{"compound": "HCOOH* dissociation to HCOO* + H* on (CH3)3CN/Mo(110) with 2.9 (CH3)3CN species/nm²", "system": "1.75 nm² cell", "method": "rev-vdW-DF2", "remark": "this method missed its lab check on clean surfaces' barriers", "activation energy from the adsorbed reactant [eV]": 0.40, "transition-state energy relative to the separately adsorbed products [eV]": 1.85}
{"compound": "a regular Si-O bond near the interface of Al2O3 on Si(001)", "system": "0.0 Å into the Si from interface 1, the upper (001) face of Si against Al2O3, total charge 0, reaction: Si-O + HF → Si-F + H-O", "method": "HSE06", "remark": "one path at one site in one model; not checked against measurements", "IS energy referenced to the separated reactants, neutral site and gas-phase HF [eV]": -0.36, "apparent activation energy relative to the separated neutral site and gas-phase HF [eV]": 2.01, "final-state energy, EFS, with the bare neutral site and HF in the gas phase as the energy zero [eV]": 1.01}
{"compound": "layered hexagonal (held flat) GaN with Ca on 18.8% of the cation sites and compensating vacancies on 6.25% of the N sites", "system": "stress-free, one quasi-random Ga39Ca9N45 cell", "method": "r2SCAN+rVV10", "mean Ga charge state from Bader partitioning, positive for electron loss [e]": 1.63, "mean Ca charge state from Bader partitioning, positive for electron loss [e]": 1.42, "mean N charge state from Bader partitioning, positive for electron loss [e]": -1.70}
{"compound": "perovskite CaTiO3 with 2 Na substituting for Ca and 1 O vacancy per 8 formula units", "system": "lowest arrangement found, stress-free, space group P1, pseudocubic axes a ≤ b ≤ c, single domain at 0 K and fixed strain", "method": "LDA", "remark": "the same calculation in r2SCAN+rVV10 missed its lab check; the perovskite cell's tilts and polarity may come from its cation order; seems to include a switch that may be irreversible; the cell is polar, so this may be a frozen ferroelectric's response; r2SCAN+rVV10 overestimates undoped CaTiO3's permittivity", "ΔD/(ε0 ΔE) along c between E = ±1 MV/cm": 128, "electric polarisation induced by a 1 MV/cm field in the less polarisable sense of the c axis [μC/cm²]": 8.96, "Wst at 1 MV/cm (along c, stiffer sense) [J/cm³]": 3.87, "dielectric polarization induced by a c-axis bias of 1 MV/cm of the softer polarity [μC/cm²]": 13.49, "stored energy density at 1 MV/cm along c (softer field polarity) [J/cm³]": 4.04}
{"compound": "β-Si3N4 (10-10), starting from the bare surface, with 3 O in place of 2 N at 0.8 per nm²", "system": "recoil ejection of SiO from the surface, kick along the outward normal to the group SiO as a whole with ligands that it shared with its neighbours, which has 3 Si-N and 1 O-Si bonds to the surface and whose Si lies 1.21 Å below the highest atom, 1.32 nm² cell at 0 K", "method": "r²SCAN", "average net atomic charge (Bader) per Si atom bonded to it before the recoil is applied [e]": 3.06}
{"compound": "gaseous NbMe4", "system": "name: tetramethylniobium", "method": "binary-encounter-Bethe (BEB) theory on G0W0 levels//ωB97X-D3(BJ)", "remark": "not checked against measurements", "total electron-impact ionization cross section at 50 eV [Å²]": 19.4, "total electron-impact ionization cross section at 70 eV [Å²]": 20.1, "total electron-impact ionization cross section at 100 eV [Å²]": 19.2, "total electron-impact ionization cross section at 200 eV [Å²]": 14.8, "total electron-impact ionization cross section at 500 eV [Å²]": 8.52, "total electron-impact ionization cross section at 1000 eV [Å²]": 5.12}
{"compound": "RP Ba4Ti3O10", "system": "stress-free, space group Fmm2, the ideal Ruddlesden-Popper cell's axes a ≤ b", "method": "LDA", "remark": "the same calculation in PBEsol on the r2SCAN+rVV10 structure missed its lab check", "electronic contribution to the permittivity along a": 5.87, "optical dielectric constant along the b axis": 5.87, "optical-frequency dielectric constant for E ∥ c": 5.75}
{"compound": "wurtzite GaN", "space_group": "P6_3mc", "system": "Fe–vacancy complex (Fe_Ga–V_Ga), net spin 6 μB at charge -2 and 5 μB at charge -3, in a metastable form at charge -3", "method": "DD-r2SCAN + one-dimensional multiphonon theory with HSE06 coupling", "remark": "the spin is unsure; such values missed their lab check badly, and real capture can be far faster", "direct NMP electron capture cross section, 300 K, charge state -2 [cm²]": 1e-20}
{"compound": "near-interface trivalent silicon (two N back bonds, one O back bond), Si4O5N2 on Si(001)", "system": "1.9 Å into the amorphous Si4O5N2 from interface 1, total charge 0, reaction: Si-H + H2S → Si-SH + H2", "method": "r²SCAN", "remark": "one path at one site in one model; an end point may not be fully relaxed; the products have a lower arrangement; only H's modes are counted; not checked against measurements", "ΔE_ZPE‡ (forward, H) [eV]": -0.091, "ZPE(TS) − ZPE(initial state), D isotope [eV]": -0.065, "zero-point contribution to the barrier of the back reaction with hydrogen [eV]": 0.028, "ΔE_ZPE,rev (D) [eV]": 0.019, "ΔZPE of reaction for H [eV]": -0.119, "reaction-energy shift from zero-point motion for ²H [eV]": -0.084}
{"compound": "iridium (100) surface, bare before adsorption, with 6.8 × 10¹⁴ O atoms/cm² adsorbed", "system": "1.18 nm² cell", "method": "r2SCAN+rVV10", "remark": "from a provisional projection", "pre-modification mean ICOHP of the Ir-Ir back bonds that survive, at surface Ir that becomes bonded to 1 added O [eV]": -1.62, "avg. ICOHP (Ir–Ir back bonds, intact), after modification, surface Ir bound to 1 added O [eV]": -1.47}
{"compound": "γ-InSe in space group R3m with P on 6.25% of its Se sites, N(P) = 1.1×10²¹ cm⁻³", "system": "bulk layered crystal, periodic array of neutral dopants, site beside 3 In (in its layer's lower half, along z), at the undoped r2SCAN+rVV10 lattice, site symmetry 3m, no spin-orbit coupling", "method": "TASK on r2SCAN+rVV10 geometries", "remark": "not checked against measurements; another form is close in energy, and other methods may prefer it", "valence band maximum relative to the Fermi level [eV]": 0.342, "Fermi level position below the conduction band minimum [eV]": 1.667}
{"compound": "H interstitial in the interfacial region of Al2O3 on In-terminated (001) InAs", "system": "2.1 Å into the InAs from interface 2, the lower cation-terminated (001) face of InAs against Al2O3, bonded to 1 As at charge +1, bonded to 1 In at charge -1", "method": "HSE06", "remark": "one site in one model; one charge is only metastable; includes a wider rearrangement of the stack; not converged with the cell's size; this method missed its lab check; includes rebonding", "total mass-weighted displacement, +1/-1 [amu^½ Å]": 14.3}
{"compound": "Si", "space_group": "Fd-3m", "system": "Zn interstitial at the perfect screw (0°) dislocation, Burgers vector 1/2⟨110⟩, line along ⟨110⟩, core structure: glide set, reconstructed with a double period, one defect per 15.4 Å of line", "method": "r²SCAN", "remark": "this method missed its lab check; the clean core has a lower form, which was corrected for", "segregation energy to the dislocation with EF at VBM + 0.21 eV, sign chosen so that positive means attraction [eV]": 1.16, "segregation energy to the dislocation with EF at VBM + 0.57 eV, sign chosen so that positive means attraction [eV]": 1.35}
{"compound": "amorphous mixed oxide of indium, gallium and zinc in the atomic proportions 5:1:3", "system": "O atom (bonded to 2 In and 1 Ga; 3.65 Å from the defect) at an O vacancy (charge +2; the missing O was bonded to 2 In and 1 Ga; nearest metals In at 1.4 Å, In at 2.5 Å, Zn at 2.9 Å, Ga at 3.0 Å and Zn at 3.3 Å)", "method": "LAK on r2SCAN geometries", "remark": "such values missed their lab check; a learned potential made the glass; includes a lasting rearrangement of the glass", "¹⁷O C_Q [MHz]": -2.82}
{"compound": "slab model of the monoclinic ZrO2 (001) surface (P21/c, free-standing, 6 cation layers)", "system": "2×1 cell, bare, doped with 2 N for O and 1 O vacancy per 54 Å² cell, dopants in the middle layers", "method": "PBEsol on r2SCAN+rVV10 geometries", "remark": "not checked against measurements; the doped film is only metastable", "N solution energy E_sol (NH3 as source, H2O as by-product) [eV per N]": 2.869, "absolute change on doping in the vacuum-level difference between the two faces [eV]": 0.13}
{"compound": "Ge(110), with one H on each top Ge atom", "system": "etch step (*Ge)(*GeH)2Ge(OH) + H2O(g) → (*Ge)(*GeH)Ge(OH)2 + *GeH2 (H2O breaking the Ge-Ge chain bond), 1.36 nm² cell", "method": "transition-state theory on r2SCAN+rVV10", "remark": "this method missed its lab check on barriers", "log₁₀ of the barrier-crossing rate (s⁻¹ per free site) from the gas phase at 25 °C and 1 Torr": -25.6, "log₁₀ of the barrier-crossing rate (s⁻¹ per free site) from the gas phase at 250 °C and 1 Torr": -13.9, "log₁₀ of the barrier-crossing rate (s⁻¹ per free site) from the gas phase at 600 °C and 1 Torr": -7.5, "log₁₀[k(25 °C)/s⁻¹] for reaction from the adsorbed complex": -21.8, "log₁₀[k(250 °C)/s⁻¹] for reaction from the adsorbed complex": -7.9, "log₁₀[k(600 °C)/s⁻¹] for reaction from the adsorbed complex": -0.6}
{"compound": "reaction Hf(HCl)Cp2(NH)Cl* → HfCp2(NH)Cl* + HCl* on Hf/N-terminated HfN(100)", "method": "rev-vdW-DF2", "remark": "the barrier may be far too high, as the path may not begin at the reactant's lowest pose; a reactant or product has no intact minimum", "stretched Hf-Cl bond length in the TS geometry (bond breaking) [Å]": 3.36, "magnitude of the imaginary frequency at the transition state in the rigid-slab approximation [1/cm]": 24, "q_ads(TS), net Bader charge [e]": -0.95, "zero-point energy contribution to the forward activation barrier [eV]": 0.12}
{"compound": "the gas-phase oxidative addition Mo(CH2CHCHCH2)2 + H2 → MoH2(CH2CHCHCH2)2", "method": "ωB97M-V//ωB97X-D3(BJ)", "remark": "this method missed its lab check on activation energies; a lower saddle may exist", "enthalpy of the transition state at 298 K relative to the separated reactants for step 1 of 2 on the triplet pathway [kJ/mol]": -3.5}
{"compound": "aqueous ligand exchange reaction [MoO3(C6H4O2)]²⁻ + C6H6O2 → [MoO2(C6H4O2)2]²⁻ + H2O", "system": "ligand, in any protonation state: catecholate", "method": "ωB97M-V/SMD//B3LYP-D4 with no outer waters", "remark": "not checked against measurements, and ωB97M-V/SMD's mean absolute error on binding constants is 9.3 log units", "logarithmic equilibrium constant log K at 25 °C": 3.2, "standard reaction Gibbs energy at 25 °C [kJ/mol]": -18.5}
{"compound": "bulk solid CdF2", "space_group": "Fm-3m", "system": "etch reaction CdF2(s) + 2 H(Me2amd)(g) → Cd(Me2amd)2(g) + 2 HF(g) (Me2amd = N,N'-dimethylacetamidinate)", "method": "HSE06-D3(BJ)//r2SCAN+rVV10", "remark": "only r2SCAN+rVV10 has a lab check's verdict", "overall reaction energy per atom removed [eV]": 2.73}
{"compound": "B1 MgO", "system": "N–N complex (N_O–N_O), charge +2, spin 1, about D2h symmetry, nucleus: Mg with 4 O at 1.91 to 2.17 Å and 2 N at 2.01 to 2.03 Å, 2.01 Å from the atom with the most spin, mean of 2 alike", "method": "HSE06", "remark": "the isotropic part lacks core polarization", "²⁵Mg HFC principal component Aii (smallest in magnitude) [MHz]": 2.39, "²⁵Mg principal hyperfine coupling constant of intermediate magnitude [MHz]": 3.56, "largest-magnitude ²⁵Mg A-tensor eigenvalue [MHz]": 4.25}
{"compound": "hydroxyl-terminated monoclinic HfO2(-111) with 2.3 terminal and 2.3 bridged OH per nm²", "system": "loss peak (mostly the O-H stretch of hydrogen-bonded OH bonded to two Hf; the higher in wavenumber of 2 such) in the infrared difference spectrum (after less before, reacting groups only, field normal to the surface, 20 cm-1 line width) of the step O-H* + O-MoO2Cl* → (O)2MoO2* + HCl (earlier: MoO2Cl2 binds at O-H and loses Cl as HCl), 1.3 nm² cell", "method": "r2SCAN+rVV10", "remark": "such values missed their lab check in r2SCAN+rVV10; other bonds also changed, which the equation doesn't show; the product may have lower forms", "vibrational frequency in the harmonic approximation [1/cm]": 3670}
{"compound": "wurtzite AlN", "space_group": "P6_3mc", "system": "Pt on the Al site, charge +1, spin 1, about C3v symmetry, nucleus: Al with 4 N at 1.87 to 1.91 Å, 2.99 Å from the atom with the most spin, mean of 3 alike", "method": "r2SCAN on HSE06 geometries", "remark": "the sign means little, as η is near 1", "²⁷Al nuclear quadrupole coupling constant (NQCC) [MHz]": -4.54}
{"compound": "a shorted capacitor of tetragonal (P4mm) BaTiO3 (001) between Pt(001) electrodes", "system": "17 cation planes thick, ending in BaO, fcc Pt strained to fit the film, abrupt single-domain model, with Ca in place of all the outermost cations at its top interface, polarized away from the top interface, at the interface that the polarization points toward", "method": "r2SCAN+rVV10", "remark": "not checked against measurements", "Ba(film)–Pt(electrode) contacts per unit interface area [per nm²]": 31.8, "minimum distance between Ba in the film and Pt in the electrode [Å]": 3.15, "average Ba(film)–Pt(electrode) bond length [Å]": 3.98}